DFT results

amorphous GeSe, reaction Ge-Se + H2O → Ge-OH + H-Se of one molecule with one Ge-Se bond, at one 2.43 Å bond picked for a low transition state, with the attacked Ge bonded to 2 Se and 2 Ge, and the leaving Se to 2 Ge at an angle of 94° to the bond, before the molecule comes by r²SCAN+rVV10 (remark: a learned potential made the glass) => Bader charge of the attacked Ge 0.51 e, Bader charge of the leaving Se -0.52 e